DFT results

compound  method  q_Cr (Hirshfeld, product 1) [e]  length of the new carbon–chlorine bond in the second reaction product [angstrom]  MBO(C–Cl) for the new bond in the second product  q_Hirshfeld(C) in product 2 [e]
homogeneous gas reaction CrO2Cl2 + CH3 → CrO2Cl + CH3Cl (abstraction route)  ωB97X-D3(BJ)  0.77  1.77  0.97  -0.08